Q: What does LAK on r2SCAN geometries give for a Ga atom (bonded to 4 O; 3.81 Å from the defect) at interstitial H (charge -1; as a hydroxyl; nearest metals Zn at 2.5 Å, In at 2.9 Å, Ga at 3.3 Å, Ga at 3.4 Å and Zn at 3.6 Å) in low-density a-InGaZnO4 (ρ = 4.75 g/cm³) (remark: such values missed their lab check; a learned potential made the glass; it may ionize in a larger cell; metals trap two of the electrons, and in HSE06 such forms are almost never as stable as charge +1)?
A: The quadrupole coupling C_Q of ⁷¹Ga is -5.2 MHz.

Task: estimate the scalar-relativistic r2SCAN result for an isolated system of one neutral phosphorus atom and one neutral niobium atom (lowest potential curve found, separated-atom asymptote set to zero) (remark: not checked against measurements).
Answer: interaction energy (0.2 Å apart) 11193.1 eV, interaction energy (0.25 Å apart) 6853.8 eV, interaction energy (0.3 Å apart) 4478.6 eV, interaction energy (0.35 Å apart) 3101.2 eV, interaction energy (0.4 Å apart) 2237.0 eV and interaction energy (0.45 Å apart) 1613.7 eV